Calculated properties

At the HSE06 ΔSCF on r²SCAN+rVV10 geometries level, a Si atom (in C3H7Cl2Si; bonded to C and 2 Cl, and to Si of the surface) of the adsorbed product of the step Si-H* + Si(nPr)Cl3 → Si-Si(nPr)Cl2* + HCl on Si(100)-(2×1), with one H on each dimer atom (coverage 0.85 per nm²) (remark: its lab check passed, but had no case like this; the product may have lower forms) shows a Si 2p3/2 core-level binding energy (CLBE, from the surface's pre-adsorption vacuum level, aligned to one measured peak) of 106.24 eV and a Si 2p3/2 CLS relative to the substrate component of 2.33 eV.